First-principles data

formula  space group  system  theory  remark  result
amorphous In-Ga-Zn oxide (In:Ga:Zn = 1:2:1)  -  Ga atom (with a share of the trapped electrons; neighbours O at 1.87, 1.87 and 1.91 Å; nearest metal In at 2.67 Å; 1.76 Å from the defect) at an O vacancy (charge 0; the missing O was bonded to 1 In, 2 Ga and 1 Zn; nearest metals In at 1.4 Å, Ga at 1.8 Å, Zn at 2.5 Å, Ga at 2.5 Å and Ga at 3.5 Å)  LAK on r2SCAN geometries  such values missed their lab check; a learned potential made the glass  quadrupole coupling C_Q of ⁷¹Ga 14.4 MHz; field-gradient asymmetry η 0.81
single Rh adatom on the W(211) surface  -  -  transition-state theory on RPBE with PBEsol's prefactor  the same calculation in r2SCAN+rVV10 missed its lab check on barriers; the prefactor is assumed, and may be tenfold off  rate per path of exchange with a surface atom (25 °C) 6.9e-20 s⁻¹; rate per path of exchange with a surface atom (100 °C) 1.4e-13 s⁻¹; rate per path of exchange with a surface atom (250 °C) 2.3e-06 s⁻¹; rate per path of exchange with a surface atom (400 °C) 0.023 s⁻¹
titanium disilicide  Fddd, no. 70  C54 structure, axes b < a < c, in compression along [001], other stresses relaxed  r2SCAN meta-GGA  -  volume change (at 0.8% compressive strain) -0.6 %; volume change (at 2% compressive strain) -1.4 %; volume change (at 4% compressive strain) -2.7 %; volume change (at 6% compressive strain) -3.8 %; volume change (at 8% compressive strain) -4.7 %; volume change (at 10% compressive strain) -5.4 %
a free-standing (100) film of 2 cation layers cut from non-polar orthorhombic (Pbcn) HfO2  -  indexed on a 4.9 × 5.7 × 5.2 Å cell, bare  r2SCAN+rVV10  not checked against measurements; the film left that phase as it relaxed, and what it became depends on the search  mean bond length in cation layer 1 (counted from the surface, mean of both faces) 2.037 Å
gaseous IrO2Br2  -  name: dibromodioxoiridium  ωB97M-V//ωB97X-D3(BJ)  -  change in the cation's energy on relaxing from the neutral's geometry -0.27 eV; change in the anion's energy on relaxing from the neutral's geometry -1.20 eV
atomic H adsorbed on Mo(110), with half a layer of O in threefold hollows (2×1)  -  coverage of 0.89 × 10¹⁴ cm⁻²  RPBE  -  shortest bond from adsorbate H to surface Mo 1.88 Å
a-TiO2 with an OH site density of 4.1 sites/nm²  -  reaction Mo(MeCp)(CO)2(NO) → Mo(CO)2(NO)* + MeCp* (Mo(MeCp)(CO)2(NO) = dicarbonyl(methylcyclopentadienyl)(nitrosyl)molybdenum), 1.46 nm² surface unit cell  r2SCAN+rVV10  not checked against measurements; one patch of a glass that a learned potential made  reaction energy (from the separated reactants to the adsorbed products, with the surface annealed) -0.32 eV
one added water molecule (whole or as two hydroxyls) in amorphous In-Ga-Zn oxide (In:Ga:Zn = 3:1:2)  -  at a site beside a void where it rests at charge 0 as two hydroxyls, with O bonded to Zn at 1.90 Å, Zn at 1.96 Å, and O bonded to Zn at 1.93 Å, Zn at 2.04 Å, Zn at 2.13 Å  HSE06 (relaxed in HSE06)  a learned potential made the glass; not checked against measurements, and a related check on crystals missed; one site in one model; includes a lasting rearrangement of the glass  energy as two hydroxyls less that as the whole molecule -1.23 eV
MgIr3Si7  R-3c  r2SCAN structure  DFT (PBEsol)  -  mean Fermi velocity 4.19 ×10⁵ m/s
GaAs (F-43m) with Si on 3.12% of the Ga sites (6.9×10²⁰ cm⁻³)  -  periodic array of neutral dopants, at the undoped r2SCAN lattice, no spin-orbit coupling  LAK on r2SCAN geometries  not checked against measurements  energy of the conduction valley at L relative to the band edge (undoped host) 0.269 eV; change on doping in the energy of the conduction valley at L relative to the band edge 0.040 eV
SiO2 (amorphous, 4.1 surface OH per nm²)  -  C atom (in a molecule with no bond to the surface; bonded to 3 H and Ga; C-Ga 1.96 Å) of intact adsorbed GaMe3, coverage 0.69 × 10¹⁴ cm⁻²  r2SCAN ΔSCF on r2SCAN+rVV10 geometries  not checked against measurements; one small patch, and a learned potential made the glass; the surface is metastable, as it has a lower form  core-level C 1s binding-energy shift (relative to C bonded to 3 H and Ga in gaseous GaMe3) -0.81 eV; initial-state part of the C 1s shift (relative to C bonded to 3 H and Ga in gaseous GaMe3) -0.14 eV; final-state (screening) part of the C 1s shift (relative to C bonded to 3 H and Ga in gaseous GaMe3) -0.67 eV
a-In–Ga–Zn–O with cation ratio In:Ga:Zn = 5:1:6  -  In atom (bonded to 5 O; 3.76 Å from the defect) at an O vacancy holding one H (charge -1; as H on metal; the missing O was bonded to 2 In and 2 Zn; nearest metals Zn at 2.0 Å, Zn at 2.1 Å, In at 2.1 Å, In at 2.3 Å and In at 3.7 Å)  HSE06 on r2SCAN geometries  such values missed their lab check, which had only other elements; a learned potential made the glass; metals trap two of the electrons, and in HSE06 such forms are almost never as stable as charge +1; includes a lasting rearrangement of the glass  quadrupole coupling C_Q of ¹¹⁵In -247 MHz
RuF(NH2)(g) dissociating to RuF(g) and NH2(g)  -  -  r2SCAN-D4//ωB97X-D3(BJ)  not checked against measurements  bond dissociation energy at 0 K 3.47 eV
a free-standing (001) film of 6 cation layers cut from polar orthorhombic (Pca21) Hf0.5Zr0.5O2  -  polar axis c, Hf and Zr in alternate planes, at -3% biaxial strain, with 1 × (OH⁻ added on the positive face and H⁺ added on the negative face) per 25 Å² cell  PBEsol on r2SCAN+rVV10 geometries  not checked against measurements; rough, as the bare film leaves this phase  energy change from the bare film (per pair of charges put on the faces, taking up H2O, negative if favorable) -0.633 eV
bare β-Si3N4(0001)  -  band of the antisymmetric C-H stretch of CH3 bonded to N (the higher in wavenumber of 2 such; 4 modes per cell) at the reacting site after the step Hf(NEtMe)4 → Hf(NEtMe)3* + NEtMe*, 1.5 nm² cell  DFT (PBEsol)  such values missed their lab check in r2SCAN+rVV10; the product may have lower forms  harmonic wavenumber (intensity-weighted mean) 2990 cm-1
gaseous RuMe2  -  name: dimethylruthenium  B2GP-PLYP-D3(BJ)//ωB97X-D3(BJ)  not checked against measurements  vertical ionization energy 7.45 eV; adiabatic ionization energy 7.31 eV
Br-passivated 2×1 Si(100) surface with each dimer atom capped by a single Br  -  one impact of a neutral 15 eV Ar atom, incident along the normal, aimed at a point 0.1 Å from the highest atom, which is Br, on a line that passes 0.10 Å from Br 2.1 Å above the top and 0.70 Å from Si at the top, slab at 0 K, depths below the host's highest atom, negative above it  r2SCAN molecular dynamics  one trajectory, not a mean  gain in potential energy (at 66 fs) 3.48 eV; gain in potential energy (at 107.1 fs) 6.52 eV; gain in potential energy (at 527.1 fs) 6.11 eV
Bi3CuZr5  P6_3/mcm, no. 193  r2SCAN-relaxed structure  HSE06 + Boltzmann transport with a constant relaxation time  the same calculation in r2SCAN missed its lab check on Hall coefficients for a constant mean free path; so anisotropic that a polycrystal's value can lie far from the mean  ordinary weak-field Hall coefficient at 295 K (negative if electron-like) (field along a) 3.92 ×10⁻¹⁰ m³/C; ordinary weak-field Hall coefficient at 295 K (negative if electron-like) (field along c) -9.35 ×10⁻¹⁰ m³/C; ordinary weak-field Hall coefficient at 295 K (negative if electron-like) (averaged over directions) -0.507 ×10⁻¹⁰ m³/C
a-In–Ga–Zn–O with cation ratio In:Ga:Zn = 2:1:1  -  Zn atom (bonded to 4 O; 3.68 Å from the defect) at interstitial H (charge -1; as a hydroxyl; nearest metals Zn at 2.5 Å, Zn at 2.6 Å, In at 2.6 Å, In at 2.8 Å and Ga at 2.8 Å)  HSE06 on r2SCAN geometries  such values missed their lab check; a learned potential made the glass; metals trap two of the electrons, and in HSE06 such forms are almost never as stable as charge +1; includes a lasting rearrangement of the glass  quadrupole coupling C_Q of ⁶⁷Zn -15.3 MHz
F-43m SiGe containing 7.3×10²⁰ cm⁻³ of Tl_Ge defects (3.12% of Ge sites)  -  ordered-alloy model without spin-orbit coupling, periodic arrangement of neutral dopant atoms, undoped bulk r2SCAN cell dimensions  HSE06 on r2SCAN geometries  not checked against measurements  band velocity relative to the undoped band's (corrected for the array's band folding, at the Fermi surface) 0.99; spectral weight kept by the unfolded band (at the Fermi surface) 77 %; share of the band on Tl (at the Fermi surface) 8.1 %; share of the band on the replaced atom before doping (at the Fermi surface) 1.9 %
O-deficient t-Hf0.75Zr0.25O2 (P42/nmc) with 4.69% of O sites vacant and uncompensated  -  zero pressure, one Hf24Zr8O61 SQS  r2SCAN meta-GGA  the same calculation in r2SCAN+rVV10 missed its lab check; the tetragonal cell is distorted, and is tetragonal only on average; functionals disagree widely  mean static permittivity (at fixed strain) 105.1; lowest principal static permittivity (at fixed strain) 18.6; middle principal static permittivity (at fixed strain) 49.5; highest principal static permittivity (at fixed strain) 247.1
LiF (100) surface  -  top Li atom (originally bonded to 5 F) carrying 1 CO, surface unit cell of 1.18 nm²  r2SCAN+rVV10  -  Bader charge of the Li atom 0.91 e; total Bader charge of the ligands -0.01 e; outward displacement of the Li atom 0.06 Å; length of the Li atom's shortest bond to the surface 1.98 Å; number of the Li atom's remaining bonds to the surface 5
insertion channel of the gas-phase SiH2 + TaBr5 reaction leading to Ta(SiH2Br)Br4  -  -  ωB97M-V//ωB97X-D3(BJ)  this method missed its lab check on transition metals' reaction enthalpies; the bond is only partly broken in the product  reaction enthalpy at 298 K -212.3 kJ/mol; Gibbs energy of reaction at 100 °C and 1 bar -153.2 kJ/mol; Gibbs energy of reaction at 200 °C and 1 bar -137.0 kJ/mol; Gibbs energy of reaction at 300 °C and 1 bar -120.9 kJ/mol; Gibbs energy of reaction at 400 °C and 1 bar -104.9 kJ/mol
gallium nitride  -  Ca at the Ga position, ground-state structure at each charge state q  HSE06 hybrid DFT  not checked against measurements  relaxation volume (charge +1, Fermi level at the valence band top) 12.3 Å³; relaxation volume (charge +1, Fermi level at the conduction band bottom) 18.4 Å³; slope of the formation energy with tensile biaxial strain in the (001) plane (charge +1, Fermi level at the valence band top) -276 meV/%; slope of the formation energy with tensile strain under uniaxial stress along [100] (charge +1, Fermi level at the valence band top, minimum over orientations) -95 meV/%; slope of the formation energy with tensile strain under uniaxial stress along [100] (charge +1, Fermi level at the valence band top, maximum over orientations) -92 meV/%
dissociative ionization of gas-phase CHF2OCH3 by electron impact to give CHF2OCH2⁺ + H + 2e⁻  -  parent molecule: difluoromethyl methyl ether  CCSD(T)//ωB97X-D3(BJ)  -  thermochemical threshold energy at 0 K 11.98 eV
gas-phase dissociative electron attachment e⁻ + Zn(OtBu)2 → Zn(OtBu)⁻ + OtBu  -  -  B2GP-PLYP-D3(BJ)//ωB97X-D3(BJ)  not checked against measurements  thermochemical threshold energy at 0 K 2.13 eV
iridium  Fm-3m, no. 225  substrate-free layer, 0.77 nm thick, parallel to the (100) plane, 4 atomic planes, ordered array of 6.7 H adatoms per nm² on the upper surface, at 300 K, current flow in the [011] direction, resolved by projecting onto atom-centered spheres  r2SCAN meta-GGA  -  share of the ballistic conductance (on the adsorbed H) 0.1 %; share of the ballistic conductance (layer 1 from the top) 28.3 %; share of the ballistic conductance (layer 2 from the top) 19.7 %; share of the ballistic conductance (layer 3 from the top) 21.0 %; share of the ballistic conductance (layer 4 from the top) 30.9 %
bare Al(111) surface  -  etch step CCl4(g) → CCl3 (near the surface, with no covalent bond to it) + Cl (on 1 Al) (CCl4 breaking its C-Cl bond), surface unit cell of 1.10 nm²  transition-state theory on rev-vdW-DF2//r2SCAN+rVV10  not checked against measurements; the path was followed in a higher electronic state  log10 of the rate of crossing the barrier in s⁻¹ (from the gas at 1 Torr, per free site, 600 °C) 4.3
Mo(CO)6 adsorbed on bare bixbyite-structured Y2O3(111)  -  adsorbed without dissociation, 0.52/nm²  rev-vdW-DF2//r2SCAN+rVV10  not checked against measurements  adsorption energy (negative if bound) -1.69 eV
polar orthorhombic (Pca21) HfO2 with Ta on 12.5% of the cation sites and N on 6.25% of the anion sites  -  stress-free, one quasi-random Hf28Ta4O60N4 cell  r2SCAN+rVV10  -  mean Bader charge of Ta 2.93 e; mean Bader charge of Hf 2.72 e; mean Bader charge of O -1.35 e; mean Bader charge of N -1.64 e
Ge–H bond cleavage in Ge(OH)3-H by F⁻ in aqueous solution  -  3 additional explicit water molecules, 1 M etchant, associative mechanism  LC-ωPBE-D3(BJ)/SMD//B3LYP-D4  this method missed its lab check  Gibbs energy of the product complex relative to the separated reactants (25 °C) 7.4 kJ/mol
the gas-phase ligand exchange BCl3 + SiH2I2 → BCl2I + SiH2ClI  -  -  ωB97X-D3(BJ)  -  reaction entropy at 298 K and 1 bar 16.7 J/(mol K); zero-point contribution to the reaction enthalpy -0.2 kJ/mol